DFT results

Ta3VRu2 (space group P4/mmm) was studied in r2SCAN, where its Fermi-level density of states g(E_F) in the presence of SOC equals 0.47 per eV per atom and its E_coh (SOC) equals 6.94 eV per atom.
Within r2SCAN, Mg₃Ir (space group No. 185) is found to have a Fermi-level density of states g(E_F) in the presence of SOC of 0.36 per eV per atom and an E_coh (SOC) of 3.21 eV per atom.
NiPtBi4 (space group P21/c) was studied in r²SCAN+rVV10, where its Fermi-level density of states g(E_F) in the presence of SOC equals 0.30 per eV per atom.
Within r2SCAN, Mg₄GaSn₃ (space group No. 123) is found to have a Fermi-level density of states g(E_F) in the presence of SOC of 0.36 per eV per atom.
Within r2SCAN, HfRuRh₂B (space group No. 123) is found to have a Fermi-level density of states g(E_F) in the presence of SOC of 0.62 per eV per atom and an E_coh (SOC) of 6.47 eV per atom.
CaLaY₂Te₄ (space group No. 10) was studied in r²SCAN+rVV10, where its Fermi-level density of states g(E_F) in the presence of SOC equals 0.51 per eV per atom.
Within r²SCAN+rVV10, ordered TlTe₀.₅Se₁.₅ (space group No. 15) is found to have a Fermi-level density of states g(E_F) in the presence of SOC of 0.03 per eV per atom.
Within r²SCAN+rVV10, Cu₆NbWTe₈ (space group No. 115) is found to have a Fermi-level density of states g(E_F) in the presence of SOC of 0.34 per eV per atom.
EuPtIn₄ (space group No. 63) was studied in r2SCAN, where its Fermi-level density of states g(E_F) in the presence of SOC equals 0.47 per eV per atom.
Within r2SCAN, TaMoIr₂ (space group No. 139) is found to have a Fermi-level density of states g(E_F) in the presence of SOC of 0.72 per eV per atom.
Sn₃P₄ (space group No. 12) was studied in r2SCAN, where its Fermi-level density of states g(E_F) in the presence of SOC equals 0.27 per eV per atom.
Within r2SCAN, CaPt₂B (space group No. 180) is found to have a Fermi-level density of states g(E_F) in the presence of SOC of 0.41 per eV per atom and an E_coh (SOC) of 5.48 eV per atom.
SrPtAl₄ (space group No. 63) was studied in r2SCAN, where its Fermi-level density of states g(E_F) in the presence of SOC equals 0.28 per eV per atom.
Within r2SCAN, Sc₄Ru₂RhSn (space group No. 166) is found to have a Fermi-level density of states g(E_F) in the presence of SOC of 0.31 per eV per atom.
Within r2SCAN, CoIrZnGe (space group F-43m) is found to have a Fermi-level density of states g(E_F) in the presence of SOC of 0.29 per eV per atom.
Hf₂ZrZn (space group No. 99) was studied in r2SCAN, where its Fermi-level density of states g(E_F) in the presence of SOC equals 0.91 per eV per atom and its E_coh (SOC) equals 4.91 eV per atom.
Within r2SCAN, BaNi₂Bi₂ (space group No. 12) is found to have a Fermi-level density of states g(E_F) in the presence of SOC of 0.74 per eV per atom.
Ba₃AuAl₄ (space group No. 59) was studied in r2SCAN, where its Fermi-level density of states g(E_F) in the presence of SOC equals 0.39 per eV per atom.
Within r2SCAN, V₂Ni₈Pt (space group No. 12) is found to have a Fermi-level density of states g(E_F) in the presence of SOC of 0.96 per eV per atom and an E_coh (SOC) of 4.81 eV per atom.
NbRuPtZn (space group No. 119) was studied in r2SCAN, where its Fermi-level density of states g(E_F) in the presence of SOC equals 0.35 per eV per atom and its E_coh (SOC) equals 5.27 eV per atom.
Within r2SCAN, TiTa₂S₄ (space group No. 12) is found to have a Fermi-level density of states g(E_F) in the presence of SOC of 0.42 per eV per atom and an E_coh (SOC) of 5.80 eV per atom.
Within r2SCAN, Hf₂Mn₃Si (space group No. 194) is found to have a Fermi-level density of states g(E_F) in the presence of SOC of 0.66 per eV per atom and an E_coh (SOC) of 4.81 eV per atom.
Within r2SCAN, Zn₄Ga₄Sn (space group No. 12) is found to have a Fermi-level density of states g(E_F) in the presence of SOC of 0.31 per eV per atom.
Within r²SCAN+rVV10, La₄Sb₃ (space group No. 220) is found to have a Fermi-level density of states g(E_F) in the presence of SOC of 1.14 per eV per atom.